First-principles data

crystal & case & theory & remark & result \\
\hline
TaNi₂/CdS(0001) & - & r2SCAN with HSE06 band edges & this method failed its lab check & n-type Schottky barrier 0.27 eV; p-type Schottky barrier 1.89 eV \\
1L-HfS₂ on a Mo(111) electrode & - & r2SCAN+rVV10 with HSE06 band edges & this method failed a lab check: a barrier's change between two contacts, against spectra & n-type Schottky barrier 0.354 eV; p-type Schottky barrier 1.699 eV \\
MoNi₃/InAlP₂(110) & - & r2SCAN with HSE06 band edges & this method failed its lab check & n-type Schottky barrier 0.99 eV; p-type Schottky barrier 1.24 eV \\
MgTiO₃(0001) contacted by AlB₂(0001) & - & r2SCAN+rVV10 with HSE06 band edges & this method failed a lab check: a barrier's change between two metals on one substrate & n-type Schottky barrier 2.22 eV; p-type Schottky barrier 3.05 eV \\
Cl as an interstitial at the interface of TiGe2(010) on Ge(001) & 1.24×10¹⁴ per cm² & r²SCAN & another sort of site lies lower; the Fermi level reaches a band edge; an idealized interface; this method failed its lab check & electron barrier height 0.30 eV; Schottky barrier height for holes 0.05 eV \\
Tb/InAs(110) & - & r2SCAN with HSE06 band edges & this method failed a lab check: a barrier's change between two contacts on one III–V crystal; this method failed a lab check: a barrier's change between two nitrides or other such compounds on Si or Ge; 4f levels left out & n-type Schottky barrier -0.58 eV; p-type Schottky barrier 0.83 eV \\
YPtSb(110) contacted by PtAl(110) & - & r2SCAN+rVV10 with HSE06 band edges & this method failed a lab check: a barrier's change between two metals on one substrate & n-type Schottky barrier 0.80 eV; p-type Schottky barrier -0.16 eV \\
BaSi₆/Si(100), with Sb segregation & - & r2SCAN with HSE06 band edges & this method failed its lab check & n-type Schottky barrier 0.34 eV; p-type Schottky barrier 0.78 eV \\